Calculated properties

monoclinic CuZrTaS₅ (No. 11) | r²SCAN+rVV10 (remark: or more) | electron mass in the heaviest direction: 50 mₑ | hole mass in the heaviest direction: 50 mₑ
trigonal Li₄(BH₄)Cl₃ (No. 159) | DFT-PBEsol | net moment: 0.0 μB per atom
PbFCl-type barium hydride bromide | r²SCAN+rVV10 | mean electron mass: 0.52 electron masses
orthorhombic Nb₂VN₅ (No. 63) | DFT-r2SCAN | net moment: 0.0 μB per atom
hexagonal barium carbonate (BaCO₃) (No. 182) | DFT-r2SCAN | density: 3.85 g/cm³ | cohesive energy: 6.02 eV/atom [measured: BaCO3 (γ (orthorhombic), Pnma): density 4.28 g/cm³]
hexagonal BaZn₂ (No. 191) | DFT-r2SCAN | computed band gap: 0.0 eV
monoclinic LiCdBS₃ (No. 9) | r²SCAN+rVV10 | net moment: 0.0 μB per atom
hexagonal AcAgPb (No. 186) | DFT-r2SCAN | density: 9.97 g/cm³ | energy above competing phases: -74 meV/atom | cohesive energy: 3.66 eV/atom | states at Fermi level: 0.10 per eV per atom
tetragonal NaNb₄O₆ (No. 123) | DFT-r2SCAN | energy of formation: -2.4 eV per atom
KH2PO4 (Fdd2) | DFT-HSE06 | computed band gap: 7.4 eV [measured: KH2PO4 (I-42d): optical gap 7.0 eV (approximate one-photon absorption edge)]
hexagonal Zr₆OsPb₂ (No. 189) | linear response in PBEsol | electron-phonon coupling λ: 1.09
HgZn3O4 (I-4m2) | DFT-r2SCAN | electronic permittivity by r2SCAN: 4.79
cubic triiron silicide (Fe₃Si) (No. 221) | DFT-r2SCAN | volume that the moments add: 12.86 % | magnetic deformation: 2.42 %
hexagonal calcium fluoride (CaF₂) (No. 189) | PET-OMAD, quasi-harmonic to first order (on a structure that the potential relaxed and DFT didn't) | mean linear thermal expansion at 300 K by a learned potential: 31.2 10⁻⁶/K | mean Grüneisen parameter at 300 K by a learned potential: 2.73 | thermal expansion along a at 300 K by a learned potential: 20.3 10⁻⁶/K | thermal expansion along b at 300 K by a learned potential: 20.3 10⁻⁶/K | thermal expansion along c at 300 K by a learned potential: 52.9 10⁻⁶/K [measured: CaF2 (Fm-3m): linear thermal expansion coefficient 19.5 10⁻⁶/K (293 K), Grüneisen parameter 1.83, linear thermal expansion coefficient 19.5 10⁻⁶/K, linear thermal expansion coefficient 20 10⁻⁶/K (293 K)]
trigonal NaAg₃Sc₄S₈ (No. 164) | r²SCAN+rVV10 | energy of formation: -1.6 eV per atom
defect chalcopyrite mercury indium selenide | DFT-r2SCAN | density: 6.02 g/cm³ | energy above competing phases: -28 meV/atom | cohesive energy: 2.79 eV/atom [measured: density 6.3 g/cm³ (defect chalcopyrite)]